Simulation summary

Q: What does RPBE at r²SCAN's lattice give for a C_Si-C_N pair in β-Si3N4 (defect charge 0, Cs point symmetry)?
A: The average C–N distance over 3 N neighbors of the defect C atom closest to N is 1.542 Å and the C–C bond length at the defect is 1.546 Å.

Q: What does HSE06 at r²SCAN's lattice give for interstitial C in wurtzite AlN (P63mc) (charge +4, C3v symmetry)?
A: The average C–N bond length over 3 bonds to the defect C is 1.375 Å.